First-principles data

We ran TASK on the Si-on-C substitutional center near the interface of SiO$_2$ with the polar basal planes of 4H-SiC (0.4 Å into 4H-SiC from interface 2 (C face, (000-1), 4H-SiC/SiO$_2$), site bonded to 4 Si) (remark: one site in one model; the same calculation in HSE06 missed its lab check) and found that its E$_t$ − E$_v$ (+1/0), 4H-SiC is 0.20 eV.